{"compound": "RuCuAl4", "space_group": "I422", "method": "r²SCAN", "DOS within ~0.4 eV of EF [states/eV per atom]": 0.451}
{"compound": "Li6AgZn", "space_group": "#166", "system": "neutral lithium self-interstitial, 32 atoms per supercell", "method": "r2SCAN+SOC", "DOS within ~0.4 eV of EF [states/eV per atom]": 0.371}
{"compound": "Zn3Al5", "space_group": "#10", "system": "magnesium atom occupying a zinc lattice site (next to 9 Al and 3 Zn), 8.33% Mg substitution", "method": "AM05", "DOS within ~0.4 eV of EF [states/eV per atom]": 0.326}
{"compound": "TiTaC2", "space_group": "#123", "method": "PBE", "remark": "doubtful", "DOS within ~0.4 eV of EF [states/eV per atom]": 0.275}
{"compound": "IrRh4Al5", "space_group": "P4/m", "method": "PBE", "remark": "doubtful", "DOS within ~0.4 eV of EF [states/eV per atom]": 0.276}
{"compound": "NbWO4", "space_group": "P-6m2", "system": "Sb substituting for W, under +1.5% of biaxial strain in the (0001) plane, 1 in 4", "method": "PBEsol", "remark": "doubtful", "DOS within ~0.4 eV of EF [states/eV per atom]": 0.431}
{"compound": "TaWMo", "space_group": "#107", "system": "niobium atom occupying a tantalum lattice site, sublattice concentration 1/9", "method": "LDA", "DOS within ~0.4 eV of EF [states/eV per atom]": 0.471}
{"compound": "Ti6Ir7Al16", "space_group": "Fm-3m", "method": "LAK", "remark": "doubtful", "DOS within ~0.4 eV of EF [states/eV per atom]": 0.430}